{"formula": "cobalt nickel germanide (CoNiGe2)", "sg": "Pmn2_1", "case": "(100) slab, 3.4 Å film", "xc": "PBE", "mean NN distance [Å]": 2.315, "film thickness t from the outermost nuclear positions [Å]": 2.346, "shortest interatomic distance [Å]": 2.315}
{"formula": "CdO", "sg": "Fm-3m", "xc": "PBE+D3", "calculated bandgap [eV]": 0.00, "observed": "optical gap 2.1 eV (mostly optical data, may exceed electronic gap)"}
{"formula": "indium gallium aluminum phosphide (InGa2Al2P5)", "sg": "Imm2", "xc": "SevenNet-0+D3(BJ) (machine-learned potential)", "remark": "without LO-TO splitting", "maximum zone-center phonon frequency (no LO-TO splitting) [cm⁻¹]": 412}
{"formula": "Y2Sc2InN5", "sg": "R3m", "xc": "HSE06", "calculated max. energy gap near E_F [eV]": 1.555, "calculated energy gap between occupied and unoccupied states [eV]": 1.555}
{"formula": "2H-SnS2", "sg": "P-3m1", "case": "free-standing 2D crystal, 5 layers", "xc": "PBE0@PBE", "E_vac − E_VBM [eV]": 7.56, "observed": "SnS2 (P-3m1): ionisation energy 6.44 eV (single crystal, 300 K, slight surface contamination, possible band bending, XPS)"}
{"formula": "2H-Si", "case": "(11-20) slab, 7.7 Å film, hydrogen-capped", "xc": "PW91", "remark": "doubtful: it includes the strain energy of another functional's geometry", "E_surf with the bulk solid and H2 molecules as reference states [J/m²]": 0.039}
{"formula": "PdP2", "sg": "C2/c", "case": "(100) surface, 5.9 Å film", "xc": "r²SCAN", "E_vac − E_VBM [eV]": 5.10}
{"formula": "In2GaPAs2", "sg": "Imm2", "case": "Cd substituting for In (next to 4 As), 1 in 10", "xc": "PBE", "unit-cell parameter a [Å]": 4.180, "lattice constant b [Å]": 4.202, "unit cell dimension c [Å]": 18.04, "mean dopant–neighbour distance over the 4 closest atoms [Å]": 2.632, "lattice volume change on a per-atom basis [%]": -0.689}
{"formula": "hafnium titanium silicide (HfTi3Si8)", "sg": "C222", "case": "neutral Hf_Ti center (site 1 of 2), 24-atom cell", "xc": "r²SCAN", "electronic DOS in a window of about ±0.4 eV centered on the Fermi energy [states/eV per atom]": 0.302}
{"formula": "zirconium oxide (ZrO2)", "sg": "Pca2_1", "case": "(100) slab, 7.9 Å film", "xc": "PBE", "E_vac − E_VBM [eV]": 7.15}
{"formula": "titanium selenide (TiSe)", "sg": "Pnma", "case": "(001) slab, 9.3 Å film", "xc": "PBEsol", "surface energy γ [J/m²]": 1.28}
{"formula": "titanium tungsten carbide (TiWC)", "sg": "P3m1", "case": "(11-20) slab, 6.0 Å film", "xc": "PBEsol", "electronic DOS in a window of about ±0.2 eV centered on the Fermi energy [states/eV per atom]": 0.880}
{"formula": "monoclinic HfO2", "case": "(010) slab, 5.2 Å film", "xc": "PBEsol", "surface energy γ [J/m²]": 2.69}
{"formula": "gallium aluminum nitride (GaAlN2)", "sg": "P3m1", "xc": "vdW-DF", "calculated max. energy gap near E_F [eV]": 2.952, "calculated energy gap between occupied and unoccupied states [eV]": 2.952}
{"formula": "magnesium cadmium sulfide (MgCd2S3)", "sg": "Pmn2_1", "case": "(100) slab, 4.1 Å film", "xc": "HSE06@PBE", "calculated minimum direct band gap [eV]": 3.500}
{"formula": "Lu-Hg-Cd compound Lu2HgCd", "sg": "I4/mmm", "xc": "revPBE", "electronic DOS in a window of about ±0.4 eV centered on the Fermi energy [states/eV per atom]": 0.710}